Calculated properties

reaction RuCp2* → Ru(Cp)* + (Cp)* on Ru(0001) precovered with 1.3 (Cp) per nm², supercell area of 1.59 nm² by optB88-vdW//rev-vdW-DF2 (remark: the same calculation in rev-vdW-DF2 missed its lab check on clean surfaces' barriers; DFT didn't follow the whole path; it binds differently on the clean surface; the clean surface's value is doubtful) -> transition-state destabilization relative to the clean surface, both energies referenced to the gas (positive = less stable) 0.50 eV
decomposition of surface-bound MoO2I to surface-bound MoOI and O on Mo(110) already carrying 6.2 O adatoms per nm², supercell area of 1.12 nm² by optB88-vdW//rev-vdW-DF2 (remark: the same calculation in rev-vdW-DF2 missed its lab check on clean surfaces' barriers; the layer rearranges into a higher form than its reference, and a lower one may exist; the clean surface's value is doubtful) -> transition-state destabilization relative to the clean surface, both energies referenced to the gas (positive = less stable) 1.72 eV